crystal	space group	method	ΔHf [eV per atom]
BiNiO3	R3m	r2SCAN meta-GGA	-1.14